Simulation summary

According to r2SCAN, Ba1 Pd4 Si4 [I4/m] has a field gradient Vzz (Ba) of 12.8 ×10²¹ V/m², a field gradient's asymmetry (Ba) of 0.00, a quadrupole coupling size (Ba) of 72.9 MHz, a highest NQR line (Ba) of 36.4 MHz, a field gradient Vzz (Pd) of 7.49 ×10²¹ V/m² and a field gradient's asymmetry (Pd) of 0.20.